MnNi3Zn2 (P-3m1), (10-10) surface, 10.4 Å film by DFT-HSE06 => density of states within about 0.2 eV of the Fermi level 0.209 states/eV per atom, spin polarisation near the Fermi level 17.20 %, largest spin moment on one atom 4.224 μB
In4SbTe3 (I4/mmm), (100) surface, 9.2 Å film by DFT-HSE06 (remark: doubtful) => density of states within about 0.2 eV of the Fermi level 0.318 states/eV per atom